DFT results

compound; system; functional; remark; attacked-B Bader charge [e]; net Bader charge on the departing N [e]; net Bader charge on the reacting molecule's Br [e]; Bader charge q(H) of the transferred atom [e]
sp²-bonded amorphous phase of BN; reaction B-N + HBr → B-Br + H-N of one molecule with one B-N bond, at one 1.44 Å bond picked for a low transition state, with the attacked B bonded to 3 N, and the leaving N to 3 B at angles of 106° and 112° to the bond, in the product; r²SCAN+rVV10; "the glass is a bond-switching model; the molecule falls apart with no barrier; the attacked bond doesn't fully break"; 2.10; -1.94; -0.61; 0.45